Simulation summary

| formula | space group | system | theory | hole mass (harmonic mean over directions) [m_e] | energy relative to the unstrained cell [meV/atom] | shear stress [GPa] |
|---|---|---|---|---|---|---|
| Hf$_3$S$_5$Se | Cm, No. 8 | +0.75% shear deformation between [010] and [100] | rev-vdW-DF2 | 0.327 | 0.095 | 0.183 |